DFT results

Formula	Space group	Case	Functional	Remark	Isotropic ¹⁷O hyperfine coupling a [MHz]	Axial ¹⁷O hyperfine coupling b (A∥ = a + 2b) [MHz]
α-quartz SiO2	P3221	Sn on Si's site next to interstitial O, charge +2, spin 1, about C1 symmetry, nucleus: O with 1 O at 1.22 Å and 1 Si at 1.92 Å, 1.22 Å from the atom with the most spin	r2SCAN on HSE06 geometries	in a test radical the isotropic part was over 25% off the all-electron value	-55.9	32.8
monoclinic HfO2	No. 14	Sn(Hf) defect, charge +1, spin 1/2, about C1 symmetry, nucleus: O with 1 Sn at 2.03 Å and 2 Hf at 2.05 to 2.15 Å, 2.73 Å from the atom with the most spin	r2SCAN on HSE06 geometries	in a test radical the isotropic part was over 25% off the all-electron value	-5.68	-7.19